- third intermediate in the aqueous cleavage of the Zr-O bond of ZrF3-OSi(OH)3 (a cluster model of a silicate of Zr) by HF2⁻, 3 further explicit waters, etchant at 1 mol/L, a path on which the metal first binds the new group; at this point: with the bond whole and a new group other than water on the metal: ωB97M-V/SMD//B3LYP-D4 bond order (Wiberg) of the Zr–O linkage to the departing fragment 0.31, charge of the central Zr in Knizia's intrinsic atomic orbital scheme 1.90 e, IAO atomic charge on the departing O atom -0.88 e
- third transition state in the aqueous cleavage of the Zr-O bond of Zr(OSiH3)2(OH)-OSiH3 (a cluster model of a silicate of Zr) by F⁻, 3 further explicit waters, etchant at 1 mol/L, a path on which the metal first binds the new group; at this point: Zr-O breaks: ωB97M-V/SMD//B3LYP-D4 bond order (Wiberg) of the Zr–O linkage to the departing fragment 0.04, charge of the central Zr in Knizia's intrinsic atomic orbital scheme 1.77 e, IAO atomic charge on the departing O atom -0.89 e
- first intermediate for cleavage by aqueous F⁻ of the Zr–O bond joining Zr(OH)F₂ to OZr(OH)₃ in a ZrO₂ cluster model, 3 further explicit waters, etchant at 1 mol/L, a path on which the metal first binds the new group; at this point: with the bond whole and a new group other than water on the metal: ωB97M-V/SMD//B3LYP-D4 bond order (Wiberg) of the Zr–O linkage to the departing fragment 0.82, charge of the central Zr in Knizia's intrinsic atomic orbital scheme 1.78 e, IAO atomic charge on the departing O atom -0.85 e